DFT results

At the r2SCAN+rVV10 level, Ga2Sr3P4 (C2/c) shows a lattice thermal conductivity along the most conductive direction at 300 K (BTE, r2SCAN) of 2.86 W m-1 K-1.
According to r²SCAN, K2Sb3Te6 (C2/m) has an electron-phonon resistivity at 300 K of 103.2 uOhm cm.
According to r²SCAN, Sc3CO2 (Immm) has an atomic volume of 11.6 Å³ per atom.
At the GGA-PBEsol level, Heusler SnHfNi2 shows a net spin moment of 0.00 μB per atom.
According to r2SCAN+rVV10, the TlNaTe(101) surface (P4/nmm) has a specific surface energy of 0.30 J/m^2.
At the r2SCAN+rVV10 level, CuIn4AlSe8 (P-42m) shows a net spin moment of 0.00 μB per atom.
According to r²SCAN, the cubic barium metastannate(110) surface (Pm-3m) has a specific surface energy of 1.44 J/m^2.
At the r²SCAN level, Sr2BaO3 (P-3m1) shows a ρ of 5.40 g/cm3, an E_compound − E_competing phases of 20 meV per atom and an E_coh of 5.24 eV per atom.